Relaxed structures from a DFT study of the Se vacancy at the Zn core of the 30° Shockley partial in ZnSe (F-43m)

They can include metastable forms and reference structures, such as a clean host or a free molecule. Learned potentials proposed many of the starting structures, and made any amorphous part.

The defect in the dipole's cell (Se287Zn288, charge -2), relaxed in r2SCAN:
575
Lattice="21.4935 -19.6491 0.9503 20.2659 19.6491 -1.1305 0 0 16.0278" pbc="T T T"
Se 11.004 9.389 -0.536
Zn 27.262 10.218 -0.529
Se 13.337 12.69 -0.452
Se 27.242 12.657 -0.488
Se 15.692 6.118 -0.369
Zn 24.986 6.946 -0.401
Se 17.987 9.388 -0.369
Se 24.946 9.396 -0.421
Zn 13.322 10.213 -0.44
Zn 20.306 10.207 -0.365
Se 20.311 12.663 -0.352
Zn 15.669 13.487 -0.369
Zn 22.631 13.494 -0.385
Zn 22.767 3.673 -0.254
Se 22.677 6.125 -0.33
Zn 18.009 6.928 -0.331
Se 22.66 15.945 -0.322
Zn 18.048 16.773 -0.28
Se 20.461 2.856 -0.23
Se 27.311 2.857 -0.224
Se 25.227 -0.439 -0.051
Zn 20.624 0.406 -0.076
Zn 13.695 0.389 -0.031
Se 16.161 -3.7 0.145
Se 23.112 -3.691 0.098
Zn 18.449 -2.868 0.084
Zn 25.425 -2.88 0.119
Se 27.863 -6.938 0.248
Se 30.189 -3.599 0.215
Se 13.91 -6.992 0.322
Zn 30.179 -6.083 0.319
Zn 11.544 -2.873 0.283
Zn 9.291 -6.165 0.534
Se 9.271 -3.744 0.608
Se 37.206 -3.698 0.638
Zn 32.531 -2.861 0.559
Zn 4.722 -2.861 0.743
Se 4.798 -0.408 0.85
Se 32.753 -0.389 0.822
Se 39.642 -0.414 0.786
Zn 37.345 0.427 0.808
Zn 2.53 0.424 0.943
Zn 9.391 0.275 1.048
Se 37.482 2.88 0.959
Zn 33.038 3.767 1.126
Zn 5.114 3.674 1.186
Zn 30.706 0.707 1.308
Se 33.046 6.196 1.25
Se 9.819 2.761 1.366
Zn 7.513 6.903 1.397
Zn 28.469 6.912 1.379
Se 28.422 9.371 1.447
Se 12.166 6.051 1.539
Zn 26.091 13.491 1.526
Zn 12.177 3.541 1.595
Se 26.143 6.144 1.611
Zn 14.481 6.896 1.62
Se 14.487 9.375 1.572
Se 21.47 9.39 1.637
Zn 16.81 10.192 1.629
Zn 23.784 10.214 1.585
Se 16.828 12.658 1.634
Se 23.774 12.661 1.609
Se 16.964 2.853 1.736
Se 30.761 3.036 1.678
Zn 26.153 3.706 1.722
Se 19.193 6.122 1.681
Zn 21.505 6.937 1.671
Zn 19.154 13.479 1.654
Se 19.197 15.938 1.713
Zn 21.527 16.775 1.694
Se 23.881 2.85 1.793
Zn 19.269 3.666 1.761
Se 21.784 -0.424 1.949
Se 28.691 -0.401 1.925
Zn 17.152 0.399 1.922
Zn 24.073 0.408 1.932
Se 14.882 -0.428 1.974
Se 24.243 -16.769 2.092
Zn 19.558 -15.955 2.086
Se 19.625 -3.686 2.099
Se 26.639 -3.674 2.149
Zn 14.97 -2.875 2.136
Zn 21.928 -2.873 2.087
Se 19.677 -13.501 2.187
Se 26.655 -13.505 2.219
Zn 22.002 -12.682 2.176
Se 22.032 -10.222 2.203
Zn 17.399 -9.4 2.238
Zn 24.355 -9.409 2.223
Se 17.378 -6.954 2.223
Se 24.351 -6.947 2.191
Zn 19.682 -6.136 2.176
Zn 26.673 -6.138 2.236
Zn 28.966 -2.857 2.179
Zn 15.088 -12.659 2.269
Se 29.014 -10.257 2.315
Se 15.093 -10.22 2.316
Se 31.344 -6.942 2.343
Zn 12.743 -6.153 2.325
Se 12.701 -3.728 2.28
Zn 31.332 -9.427 2.401
Zn 10.455 -9.425 2.458
Se 10.443 -6.992 2.518
Zn 33.677 -6.157 2.508
Se 33.719 -3.684 2.564
Zn 8.132 -2.835 2.62
Se 5.827 -3.724 2.729
Zn 36.069 -2.89 2.656
Se 36.219 -0.429 2.826
Zn 40.829 0.418 2.794
Zn 33.961 0.467 2.832
Se 1.358 -0.413 2.935
Zn 6.01 0.361 2.86
Se 8.221 -0.473 2.972
Zn 36.463 3.707 3.03
Se 34.154 2.892 3.12
Se 6.26 2.838 3.189
Zn 31.904 7.004 3.274
Zn 8.661 3.506 3.38
Se 8.669 6.035 3.405
Se 29.577 6.247 3.467
Zn 10.985 6.883 3.519
Se 10.998 9.373 3.468
Zn 27.262 10.217 3.459
Se 27.243 12.657 3.51
Se 13.442 2.804 3.64
Zn 29.527 3.845 3.599
Se 15.691 6.113 3.637
Zn 24.98 6.962 3.615
Se 17.986 9.386 3.637
Se 24.945 9.405 3.587
Zn 13.322 10.188 3.57
Zn 20.307 10.204 3.643
Se 13.344 12.662 3.568
Zn 15.675 13.468 3.642
Zn 22.631 13.49 3.622
Se 27.314 2.889 3.749
Zn 15.74 3.644 3.717
Se 22.675 6.13 3.684
Zn 18.008 6.924 3.677
Se 20.308 12.661 3.655
Se 22.658 15.942 3.686
Zn 18.062 16.759 3.73
Se 20.437 2.853 3.792
Zn 22.727 3.681 3.786
Se 11.445 -0.512 3.859
Se 18.326 -0.416 3.947
Zn 20.613 0.404 3.938
Zn 27.511 0.461 3.907
Se 25.252 -0.423 3.956
Zn 13.654 0.326 3.982
Se 20.733 -16.774 4.079
Zn 23.075 -15.955 4.088
Se 16.152 -3.688 4.15
Se 23.12 -3.683 4.105
Zn 18.443 -2.866 4.092
Zn 25.434 -2.877 4.13
Se 23.16 -13.493 4.176
Zn 18.547 -12.671 4.204
Zn 25.495 -12.686 4.214
Se 18.561 -10.219 4.237
Se 25.523 -10.218 4.232
Zn 20.875 -9.403 4.208
Se 20.859 -6.949 4.183
Zn 16.206 -6.131 4.228
Zn 23.173 -6.139 4.186
Se 30.198 -3.621 4.237
Se 16.237 -13.495 4.26
Zn 13.933 -9.402 4.329
Zn 27.854 -9.417 4.301
Se 13.911 -6.967 4.326
Se 27.86 -6.941 4.256
Zn 30.184 -6.113 4.331
Zn 11.561 -2.85 4.321
Se 11.623 -10.211 4.457
Zn 9.289 -6.149 4.54
Se 9.271 -3.735 4.603
Zn 32.548 -2.897 4.573
Se 37.22 -3.719 4.656
Zn 4.72 -2.864 4.753
Se 32.769 -0.412 4.839
Se 39.683 -0.429 4.798
Zn 37.399 0.414 4.838
Se 4.796 -0.411 4.871
Zn 2.527 0.422 4.952
Se 37.589 2.863 5.019
Zn 5.099 3.677 5.175
Zn 33.086 3.783 5.151
Se 33.063 6.203 5.261
Zn 30.744 0.67 5.419
Se 9.899 2.77 5.438
Zn 7.506 6.914 5.373
Se 30.772 3.028 5.524
Se 12.183 6.095 5.546
Zn 28.417 7.033 5.486
Se 28.408 9.457 5.482
Zn 26.102 13.493 5.531
Zn 12.208 3.611 5.593
Se 26.136 6.154 5.628
Zn 14.501 6.914 5.628
Se 14.493 9.387 5.588
Se 21.474 9.394 5.647
Zn 16.816 10.195 5.638
Zn 23.791 10.219 5.603
Se 16.831 12.658 5.65
Se 23.781 12.667 5.617
Se 16.966 2.858 5.749
Se 19.196 6.126 5.693
Zn 21.51 6.94 5.69
Zn 19.156 13.478 5.664
Se 19.199 15.935 5.729
Zn 21.527 16.773 5.704
Zn 10.274 0.279 5.766
Se 23.9 2.855 5.802
Zn 19.273 3.67 5.793
Zn 26.168 3.714 5.752
Zn 17.157 0.406 5.941
Zn 24.083 0.411 5.947
Se 14.888 -0.425 5.995
Se 21.794 -0.418 5.955
Se 28.708 -0.406 5.955
Se 24.231 -16.769 6.091
Zn 19.637 -15.949 6.113
Se 19.629 -3.681 6.103
Zn 21.932 -2.868 6.095
Se 19.698 -13.495 6.199
Se 26.65 -13.502 6.219
Zn 22.019 -12.674 6.187
Se 22.04 -10.215 6.212
Zn 17.406 -9.394 6.246
Zn 24.362 -9.406 6.233
Se 17.382 -6.948 6.228
Se 24.354 -6.943 6.199
Zn 19.687 -6.131 6.183
Zn 26.676 -6.141 6.248
Se 26.641 -3.672 6.159
Zn 14.984 -2.867 6.157
Zn 28.969 -2.881 6.205
Zn 15.113 -12.653 6.28
Se 29.012 -10.252 6.315
Se 15.1 -10.214 6.322
Zn 12.752 -6.154 6.344
Se 12.717 -3.731 6.299
Zn 31.335 -9.436 6.408
Se 31.347 -6.951 6.357
Zn 10.464 -9.403 6.479
Se 10.447 -6.975 6.525
Zn 33.682 -6.169 6.522
Se 33.727 -3.697 6.581
Zn 8.163 -2.864 6.638
Se 5.843 -3.714 6.735
Zn 36.077 -2.899 6.669
Se 36.238 -0.438 6.833
Zn 40.841 0.416 6.816
Se 1.364 -0.416 6.947
Se 8.211 -0.441 6.899
Zn 5.976 0.437 6.868
Zn 33.985 0.457 6.873
Zn 36.488 3.711 7.043
Se 34.182 2.883 7.117
Se 6.267 2.883 7.186
Zn 31.917 7.004 7.302
Zn 8.668 3.624 7.368
Se 8.662 6.107 7.4
Zn 29.571 3.816 7.529
Se 29.594 6.23 7.466
Zn 10.997 6.897 7.535
Se 11.002 9.386 7.483
Zn 27.253 10.243 7.513
Se 27.24 12.677 7.532
Se 13.449 2.836 7.646
Se 15.693 6.121 7.648
Se 17.988 9.391 7.647
Se 24.948 9.4 7.604
Zn 13.322 10.205 7.586
Se 13.338 12.68 7.595
Zn 22.634 13.493 7.631
Zn 15.756 3.657 7.731
Se 22.685 6.128 7.701
Zn 18.01 6.931 7.688
Zn 24.99 6.952 7.653
Zn 20.308 10.208 7.651
Se 20.312 12.664 7.664
Zn 15.673 13.473 7.655
Se 22.662 15.943 7.694
Zn 18.057 16.762 7.743
Se 20.485 2.864 7.811
Se 27.35 2.887 7.75
Zn 22.797 3.679 7.836
Se 11.452 -0.462 7.937
Se 18.349 -0.408 7.955
Se 25.262 -0.418 7.965
Zn 13.695 0.394 7.985
Zn 20.637 0.414 7.953
Zn 27.524 0.461 7.963
Se 20.769 -16.777 8.112
Zn 23.102 -15.951 8.108
Se 23.122 -3.677 8.112
Zn 18.458 -2.858 8.102
Zn 25.437 -2.871 8.145
Se 23.171 -13.49 8.188
Zn 18.557 -12.668 8.213
Zn 25.506 -12.686 8.226
Se 18.567 -10.216 8.244
Se 25.528 -10.217 8.242
Zn 20.879 -9.398 8.216
Se 20.862 -6.943 8.191
Zn 16.215 -6.13 8.237
Zn 23.175 -6.132 8.195
Se 16.169 -3.687 8.16
Se 16.247 -13.492 8.271
Zn 13.94 -9.403 8.34
Zn 27.86 -9.423 8.314
Se 13.921 -6.969 8.337
Se 27.862 -6.943 8.266
Zn 30.184 -6.108 8.342
Se 30.202 -3.62 8.25
Zn 11.545 -2.866 8.298
Se 11.628 -10.21 8.465
Zn 9.292 -6.153 8.548
Se 9.272 -3.734 8.621
Zn 32.559 -2.89 8.59
Se 37.215 -3.716 8.677
Zn 4.724 -2.864 8.757
Se 39.676 -0.427 8.811
Se 4.8 -0.41 8.864
Se 32.795 -0.427 8.85
Zn 37.388 0.416 8.866
Zn 2.533 0.424 8.961
Se 37.592 2.863 9.038
Zn 9.388 0.277 9.06
Zn 5.115 3.675 9.202
Zn 33.102 3.746 9.151
Se 33.065 6.188 9.276
Se 9.815 2.763 9.379
Se 30.799 3.009 9.436
Zn 7.515 6.906 9.413
Zn 30.775 0.655 9.451
Zn 28.464 6.979 9.532
Se 28.423 9.422 9.496
Zn 12.173 3.542 9.609
Se 12.164 6.053 9.555
Se 26.169 6.135 9.649
Zn 14.479 6.896 9.637
Se 14.488 9.374 9.595
Zn 16.811 10.193 9.647
Zn 23.786 10.218 9.613
Se 23.775 12.664 9.627
Zn 26.093 13.495 9.554
Se 19.196 6.127 9.698
Zn 21.508 6.943 9.698
Se 21.471 9.395 9.654
Se 16.831 12.657 9.66
Zn 19.155 13.479 9.672
Se 19.2 15.936 9.738
Zn 21.529 16.775 9.712
Se 16.97 2.858 9.754
Se 24.028 2.877 9.838
Zn 19.275 3.671 9.789
Zn 17.156 0.405 9.938
Zn 26.366 3.695 9.871
Se 14.886 -0.421 9.989
Se 21.826 -0.4 9.967
Se 28.72 -0.393 9.976
Zn 24.124 0.43 9.978
Se 24.245 -16.768 10.111
Zn 19.637 -15.949 10.126
Se 19.642 -3.671 10.113
Zn 21.946 -2.853 10.107
Se 19.7 -13.493 10.209
Se 26.657 -13.503 10.235
Zn 22.019 -12.671 10.195
Se 22.041 -10.212 10.22
Zn 24.362 -9.4 10.24
Se 17.389 -6.944 10.238
Se 24.356 -6.938 10.206
Zn 19.693 -6.123 10.193
Se 26.641 -3.663 10.166
Zn 14.976 -2.867 10.152
Zn 28.968 -2.855 10.218
Zn 15.101 -12.658 10.291
Se 29.017 -10.254 10.332
Se 15.105 -10.216 10.329
Zn 17.409 -9.391 10.254
Zn 12.749 -6.139 10.343
Zn 26.677 -6.128 10.255
Se 12.706 -3.716 10.295
Zn 31.334 -9.419 10.421
Se 31.344 -6.934 10.371
Zn 10.461 -9.396 10.485
Se 10.447 -6.967 10.534
Zn 33.669 -6.121 10.546
Se 33.694 -3.647 10.634
Zn 8.132 -2.832 10.637
Se 5.828 -3.72 10.747
Zn 36.052 -2.885 10.681
Se 36.208 -0.43 10.847
Zn 40.838 0.418 10.827
Zn 6.011 0.363 10.876
Se 8.222 -0.47 10.987
Se 1.365 -0.413 10.955
Zn 33.942 0.464 10.973
Se 34.176 2.889 11.131
Zn 36.459 3.712 11.051
Se 6.259 2.84 11.205
Zn 31.896 7.032 11.314
Zn 8.66 3.509 11.395
Se 8.67 6.039 11.42
Se 29.642 6.128 11.481
Zn 10.985 6.889 11.535
Se 11 9.38 11.485
Zn 27.266 10.219 11.519
Se 27.244 12.659 11.54
Zn 24.996 6.954 11.649
Se 24.949 9.401 11.607
Zn 13.32 10.203 11.587
Se 13.343 12.678 11.589
Zn 22.631 13.494 11.639
Se 13.438 2.804 11.652
Zn 15.735 3.644 11.728
Se 15.689 6.113 11.65
Se 22.685 6.129 11.698
Zn 18.005 6.926 11.69
Se 17.987 9.387 11.653
Zn 20.305 10.209 11.658
Se 20.31 12.664 11.672
Zn 15.672 13.484 11.662
Se 22.661 15.945 11.704
Zn 18.05 16.767 11.747
Se 20.476 2.862 11.8
Se 27.685 2.934 11.834
Zn 22.783 3.676 11.798
Zn 30.229 3.692 11.834
Se 11.444 -0.511 11.874
Zn 20.626 0.413 11.948
Se 18.338 -0.409 11.957
Se 25.33 -0.381 11.98
Zn 13.653 0.327 11.996
Se 20.754 -16.775 12.134
Zn 23.089 -15.951 12.119
Se 23.139 -3.662 12.12
Zn 18.451 -2.859 12.106
Zn 27.624 0.498 12.061
Se 23.167 -13.489 12.196
Zn 18.547 -12.665 12.219
Zn 25.5 -12.679 12.232
Se 25.529 -10.211 12.248
Zn 20.879 -9.394 12.224
Se 20.868 -6.938 12.198
Zn 16.212 -6.125 12.242
Zn 23.182 -6.12 12.203
Se 16.16 -3.682 12.163
Zn 25.455 -2.836 12.158
Se 16.242 -13.49 12.278
Se 18.567 -10.213 12.252
Zn 13.942 -9.396 12.343
Zn 27.858 -9.402 12.317
Se 13.918 -6.961 12.339
Se 27.866 -6.926 12.271
Se 30.192 -3.582 12.261
Zn 11.562 -2.849 12.337
Zn 30.184 -6.065 12.351
Se 11.631 -10.191 12.466
Zn 9.288 -6.146 12.563
Se 9.271 -3.732 12.621
Zn 32.493 -2.648 12.599
Se 37.209 -3.705 12.683
Zn 4.721 -2.861 12.771
Se 39.66 -0.421 12.816
Se 32.484 -0.17 12.827
Se 4.798 -0.408 12.888
Zn 37.368 0.42 12.862
Zn 32.506 3.701 12.87
Zn 2.53 0.423 12.972
Se 37.542 2.869 13.063
Zn 5.103 3.68 13.194
Se 33.029 6.136 13.257
Zn 7.509 6.921 13.388
Se 9.899 2.77 13.452
Zn 28.493 6.924 13.498
Se 28.427 9.378 13.499
Zn 12.207 3.612 13.606
Se 12.184 6.096 13.56
Se 26.165 6.132 13.635
Zn 14.5 6.915 13.64
Se 14.495 9.388 13.598
Zn 23.787 10.22 13.613
Se 23.779 12.669 13.632
Zn 26.099 13.497 13.553
Zn 26.3 3.68 13.728
Se 19.192 6.125 13.701
Zn 21.506 6.94 13.693
Se 21.471 9.394 13.659
Zn 16.817 10.199 13.652
Se 16.833 12.661 13.662
Zn 19.156 13.484 13.678
Se 19.197 15.941 13.741
Zn 21.524 16.777 13.717
Zn 10.272 0.278 13.781
Se 16.963 2.856 13.753
Se 23.976 2.863 13.794
Zn 19.269 3.668 13.783
Zn 17.155 0.404 13.948
Zn 24.094 0.415 13.945
Zn 30.682 1.943 13.889
Se 14.887 -0.429 14.006
Se 21.801 -0.413 13.962
Se 28.896 -0.272 14.004
Se 24.238 -16.768 14.119
Zn 19.596 -15.949 14.144
Se 19.631 -3.682 14.116
Zn 21.935 -2.864 14.107
Se 19.689 -13.495 14.216
Se 26.654 -13.499 14.235
Zn 22.011 -12.674 14.202
Se 22.04 -10.214 14.227
Zn 24.362 -9.398 14.246
Se 17.379 -6.956 14.242
Se 24.362 -6.935 14.213
Zn 19.683 -6.133 14.197
Se 26.658 -3.646 14.173
Zn 14.982 -2.872 14.17
Zn 28.954 -2.711 14.19
Zn 15.055 -12.686 14.287
Se 15.087 -10.236 14.333
Se 29.016 -10.244 14.329
Zn 17.391 -9.405 14.26
Zn 26.684 -6.111 14.259
Se 12.715 -3.738 14.313
Zn 31.337 -9.417 14.422
Se 31.346 -6.931 14.367
Zn 12.748 -6.164 14.358
Zn 10.459 -9.42 14.496
Se 10.445 -6.989 14.541
Zn 33.666 -6.103 14.516
Se 33.689 -3.623 14.559
Zn 8.163 -2.865 14.656
Zn 36.038 -2.847 14.674
Se 5.843 -3.712 14.753
Se 36.134 -0.384 14.832
Zn 40.827 0.418 14.827
Zn 33.837 0.508 14.771
Se 8.212 -0.443 14.916
Zn 5.978 0.438 14.884
Se 1.353 -0.412 14.961
Se 33.876 2.954 14.991
Zn 36.25 3.696 15.001
Se 6.273 2.883 15.202
Zn 31.861 6.939 15.263
Zn 8.671 3.625 15.383
Se 29.622 5.965 15.443
Se 8.665 6.108 15.414
Zn 29.699 3.396 15.521
Zn 10.999 6.9 15.548
Se 13.449 2.833 15.658
Zn 15.755 3.653 15.739
Zn 27.49 0.421 15.844
Se 11.452 -0.468 15.951
Se 18.337 -0.418 15.964
Se 20.749 -16.776 16.131
Zn 23.086 -15.951 16.125
Se 23.166 -13.491 16.202
Zn 18.519 -12.687 16.221
Zn 25.502 -12.686 16.239
Zn 20.864 -9.411 16.228
Se 20.853 -6.955 16.204
Zn 16.203 -6.144 16.248
Zn 23.167 -6.144 16.206
Se 16.203 -13.507 16.278
Se 18.551 -10.231 16.257
Se 25.527 -10.217 16.254
Zn 13.916 -9.432 16.346
Zn 27.859 -9.417 16.325
Se 11.611 -10.261 16.475
